Simulation summary

Calculations on GaSeBr (space group Pnnm) with the Wannier-Mott model (on r²SCAN's masses and permittivity) yield an exciton binding energy Eb (Wannier–Mott model) of 0.123 eV and a Wannier exciton Bohr radius aX of 11.6 angstrom.